an isolated pair of neutral Na and Te atoms, lowest electronic state found, positive if the Te end is positive
functional: scalar-relativistic r²SCAN
dipole moment (0.25 Å apart): 2.62 D
dipole moment (0.3 Å apart): 0.05 D
dipole moment (0.35 Å apart): 0.77 D
dipole moment (0.45 Å apart): -1.32 D
dipole moment (0.5 Å apart): -0.81 D
dipole moment (0.6 Å apart): 2.03 D

Cu–Xe pair (neutral atoms, isolated), lowest state found, positive when the dipole vector (− to +) points toward Xe
functional: scalar-relativistic r²SCAN
dipole moment (2.2 Å apart): 3.07 D
dipole moment (2.4 Å apart): 2.81 D
dipole moment (2.6 Å apart): 2.44 D

gaseous Co(C8H12)(C7H7O) (C8H12 has SMILES CC1=C(C)C(C)=C1C, C7H7O has SMILES CC([O-])=C1C=CC=C1), from the crystal with space group P-1, 2 formula units per primitive cell
functional: rev-vdW-DF2
dipole moment: 4.16 D
mean Co-C bond length: 2.016 Å

Ca–Ba pair (neutral atoms, isolated), lowest state found, positive when the dipole vector (− to +) points toward Ba
functional: scalar-relativistic r²SCAN
dipole moment (1.3 Å apart): 0.04 D
dipole moment (1.4 Å apart): 0.53 D
dipole moment (1.5 Å apart): 0.44 D
dipole moment (1.6 Å apart): 0.42 D
dipole moment (1.8 Å apart): -0.43 D
dipole moment (2 Å apart): 0.41 D

gaseous MoO2(C2H5)I
functional: ωB97X-D3(BJ)
dipole moment: 2.95 D

gaseous CrO(OH), name: hydroxooxochromium
functional: ωB97M-V without VV10//ωB97X-D3(BJ)
dipole moment: 2.39 D

gaseous GaH2(OiPr), name: dihydrido(isopropoxo)gallium
functional: ωB97M-V without VV10//ωB97X-D3(BJ)
dipole moment: 1.09 D

gaseous AsH2(SiMe3), name: (trimethylsilyl)arsine
functional: ωB97M-V without VV10//ωB97X-D3(BJ)
dipole moment: 1.44 D

gaseous AuMe3(NH3)
functional: PBE0-D3(BJ)
dipole moment: 4.49 D
HOMO energy: -6.08 eV
calculated HOMO-LUMO gap: 5.23 eV
zero-point energy: 387.6 kJ/mol
standard entropy at 298 K: 418 J/(mol K)
harmonic wavenumber of the strongest infrared band: 1193 cm-1

Na–Lu pair (neutral atoms, isolated), lowest state found, positive when the dipole vector (− to +) points toward Lu
functional: scalar-relativistic r²SCAN
dipole moment (0.6 Å apart): 0.90 D
dipole moment (0.7 Å apart): -0.71 D
dipole moment (0.8 Å apart): -0.43 D
dipole moment (0.9 Å apart): -0.54 D
dipole moment (1 Å apart): -0.39 D
dipole moment (1.1 Å apart): -0.25 D

gaseous PMe2(OH)
functional: PBE0-D3(BJ)
dipole moment: 0.24 D
HOMO energy: -6.50 eV
calculated HOMO-LUMO gap: 6.30 eV
zero-point energy: 234.8 kJ/mol
standard entropy at 298 K: 320 J/(mol K)
harmonic wavenumber of the strongest infrared band: 792 cm-1

gaseous ZnC6H14O, the monomer of Zn4(OtBu)4(Et)4, from the crystal with space group P-1, 2 formula units per primitive cell, an ordered model of a disordered crystal
functional: rev-vdW-DF2
dipole moment: 1.45 D

gaseous Ti(NMe2)4(CO)
functional: PBE0-D3(BJ)
dipole moment: 0.46 D
HOMO energy: -5.82 eV
calculated HOMO-LUMO gap: 5.33 eV
zero-point energy: 873.1 kJ/mol
standard entropy at 298 K: 677 J/(mol K)
harmonic wavenumber of the strongest infrared band: 2965 cm-1

gaseous Hf(CH3O)3(CH3)
functional: ωB97X-D3(BJ)
dipole moment: 1.91 D

gaseous CF2CFCF2, name: pentafluoroallyl radical
functional: ωB97M-V without VV10//ωB97X-D3(BJ)
dipole moment: 0.33 D

gaseous NiCl2(OH2)
functional: PBE0-D3(BJ)
dipole moment: 4.07 D
HOMO energy: -8.13 eV
calculated HOMO-LUMO gap: 4.45 eV
zero-point energy: 72.4 kJ/mol
standard entropy at 298 K: 361 J/(mol K)
harmonic wavenumber of the strongest infrared band: 463 cm-1

gaseous BH2(SiMe3)
functional: PBE0-D3(BJ)
dipole moment: 0.53 D
HOMO energy: -7.54 eV
calculated HOMO-LUMO gap: 5.45 eV
zero-point energy: 342.0 kJ/mol
standard entropy at 298 K: 384 J/(mol K)
harmonic wavenumber of the strongest infrared band: 854 cm-1

gaseous SiCl2(NH3)
functional: PBE0-D3(BJ)
dipole moment: 5.53 D
HOMO energy: -6.47 eV
calculated HOMO-LUMO gap: 5.40 eV
zero-point energy: 111.3 kJ/mol
standard entropy at 298 K: 335 J/(mol K)
harmonic wavenumber of the strongest infrared band: 1262 cm-1

gaseous HfBr(NMe2)3
functional: PBE0-D3(BJ)
dipole moment: 3.23 D
HOMO energy: -6.46 eV
calculated HOMO-LUMO gap: 6.08 eV
zero-point energy: 643.3 kJ/mol
standard entropy at 298 K: 568 J/(mol K)
harmonic wavenumber of the strongest infrared band: 2977 cm-1

gaseous Rh(C2H4)2(acac), acac: acetylacetonate
functional: ωB97X-D3(BJ)
dipole moment: 1.29 D

gaseous Hf(CH3)F3
functional: ωB97X-D3(BJ)
dipole moment: 1.08 D

gaseous Zn(OEt), name: ethoxozinc
functional: ωB97M-V without VV10//ωB97X-D3(BJ)
dipole moment: 1.52 D

gaseous LaCl2(SH), name: dichloro(sulfanyl)lanthanum
functional: ωB97M-V without VV10//ωB97X-D3(BJ)
dipole moment: 0.89 D

gaseous COCl2, name: carbonyl chloride
functional: ωB97M-V without VV10//ωB97X-D3(BJ)
dipole moment: 1.33 D

gaseous (SiF3)2O, name: hexafluorodisiloxane
functional: ωB97M-V without VV10//ωB97X-D3(BJ)
dipole moment: 0.23 D
mean static electronic polarizability: 6.64 Å³

an isolated pair of neutral Be and Xe atoms, lowest electronic state found, positive if the Xe end is positive
functional: scalar-relativistic r²SCAN
dipole moment (0.9 Å apart): 1.23 D
dipole moment (1 Å apart): 1.67 D
dipole moment (1.1 Å apart): 2.01 D
dipole moment (1.2 Å apart): 6.35 D
dipole moment (1.3 Å apart): 6.73 D
dipole moment (1.4 Å apart): 6.97 D

gaseous Si(NMe2)(OMe)3
functional: PBE0-D3(BJ)
dipole moment: 0.84 D
HOMO energy: -6.38 eV
calculated HOMO-LUMO gap: 6.19 eV
zero-point energy: 556.5 kJ/mol
standard entropy at 298 K: 512 J/(mol K)
harmonic wavenumber of the strongest infrared band: 1217 cm-1

an isolated pair of neutral Se and Br atoms, lowest electronic state found, positive if the Br end is positive
functional: scalar-relativistic r²SCAN
dipole moment (0.3 Å apart): 0.49 D
dipole moment (0.35 Å apart): 0.48 D
dipole moment (0.4 Å apart): -0.48 D
dipole moment (0.45 Å apart): 0.42 D
dipole moment (0.5 Å apart): 0.44 D
dipole moment (0.6 Å apart): 0.74 D

an isolated pair of neutral Ca and Zn atoms, lowest electronic state found, positive if the Zn end is positive
functional: scalar-relativistic r²SCAN
dipole moment (0.5 Å apart): 0.47 D
dipole moment (0.6 Å apart): -3.71 D
dipole moment (0.7 Å apart): -4.62 D
dipole moment (0.8 Å apart): -5.28 D
dipole moment (0.9 Å apart): -5.90 D
dipole moment (1 Å apart): -6.40 D

gaseous [InH2(OH)]2
functional: PBE0-D3(BJ)
dipole moment: 0.01 D
HOMO energy: -7.89 eV
calculated HOMO-LUMO gap: 6.87 eV
zero-point energy: 139.6 kJ/mol
standard entropy at 298 K: 372 J/(mol K)
harmonic wavenumber of the strongest infrared band: 1851 cm-1

gaseous Zr(SiHCl2)Cl3
functional: ωB97X-D3(BJ)
dipole moment: 2.03 D

gaseous TeCl(OMe), name: chloro(methoxo)tellurium
functional: ωB97M-V without VV10//ωB97X-D3(BJ)
dipole moment: 1.89 D